ordered Sn0.5Si0.5O2 in No. 3, (001) biaxial strain, ε = -1% by rigid-ion Morse (force field) -> ΔE vs. the undeformed cell 0.343 meV/atom, mean biaxial stress (tension positive) -0.355 GPa
ordered AgCl0.25I0.75 in No. 156, +4.5% shear deformation between [1-100] and [0001] by PBE+D3(BJ) -> ΔE vs. the undeformed cell 0.115 meV/atom, τ_shear 0.034 GPa
ordered In0.75Ga0.25P0.25As0.75 in No. 25, -1.5% uniaxial deformation along [100] by DFT (PBEsol) -> ΔE vs. the undeformed cell 1.510 meV/atom, σ_uniaxial (tensile > 0) -1.248 GPa
ordered In0.25Al0.75As in No. 8, +1% uniaxial deformation along [001] by DFT (PBEsol) -> ΔE vs. the undeformed cell 0.679 meV/atom, σ_uniaxial (tensile > 0) 0.947 GPa
ordered In0.75Al0.125Ga0.125S in No. 38, (010) biaxial strain, ε = +1.2% by MACE-MPA-0 (machine-learned potential) -> ΔE vs. the undeformed cell 1.267 meV/atom, mean biaxial stress (tension positive) 0.626 GPa
MnGeO4 in No. 65, (001) biaxial strain, ε = +2% by PET-OMat-S (machine-learned potential) -> ΔE vs. the undeformed cell 8.046 meV/atom, mean biaxial stress (tension positive) 6.220 GPa
LiAuSn2 intermetallic in No. 164, -1.5% strain along the [0001] axis, no transverse cell relaxation by TPSS (remark: doubtful) -> ΔE vs. the undeformed cell 0.852 meV/atom
barium bismuth tantalum oxide (Ba2BiTaO6) in No. 25, ε_biax = +4.5% in the (001) plane, all other strains zero by PET-OMAD-S (machine-learned potential) -> ΔE vs. the undeformed cell 33.88 meV/atom, mean biaxial stress (tension positive) 5.912 GPa